Calculated properties

When the (100) surface of Al3PAs2 (space group C2) (5.9 Å film) is calculated with HISS, the ionization energy is 6.03 eV.
We ran r²SCAN on the (100) surface of ScBiS3 (space group P21/m) (12.2 Å film) and found that its ionization energy is 6.84 eV.
We ran PBEsol on the (11-20) surface plane of rhombohedral lithium lutetium telluride (LiLuTe2) (space group No. 166) (slab thickness = 6.3 Å) and found that its ionization energy is 4.40 eV.
We ran HSE06 on the (11-20) surface of Mg2Cd2S3Te (space group R3m) (6.3 Å film) and found that its ionization energy is 6.18 eV.
We ran r²SCAN on the (100) surface plane of orthorhombic Bi2Se2Te (space group No. 71) (slab thickness = 10.6 Å) and found that its ionization energy is 5.19 eV.
When the (100) surface plane of tetragonal magnesium cadmium sulfide (Mg2Cd3S5) (space group No. 119) (slab thickness = 6.1 Å) is calculated with r²SCAN, the ionization energy is 6.08 eV.
We ran PBEsol+D3(BJ) on the (001) surface of BaCaSn (space group Pnma) (14.3 Å film) and found that its ionization energy is 1.51 eV.
We ran PBEsol on the (100) surface plane of tetragonal cesium silver cadmium telluride (CsAgCdTe2) (space group No. 119) (slab thickness = 6.8 Å) and found that its ionization energy is 3.65 eV.
When the (11-20) surface plane of trigonal rubidium lithium rhodium bromide (Rb2LiRhBr6) (space group No. 164) (slab thickness = 14.5 Å) is calculated with HISS, the ionization energy is 7.42 eV.
When the (100) surface plane of monoclinic Cd3Hg2S3Se2 (space group No. 5) (slab thickness = 14.1 Å) is calculated with HSE06, the ionization energy is 6.46 eV.
When the (001) surface plane of monoclinic BaTeSe2 (space group No. 15) (slab thickness = 3.6 Å) is calculated with PBEsol, the ionization energy is 4.56 eV.
When the (101) surface plane of tetragonal barium yttrium oxide (Ba3Y2O6) (space group No. 139) (slab thickness = 12.8 Å) is calculated with HSE06, the ionization energy is 4.81 eV.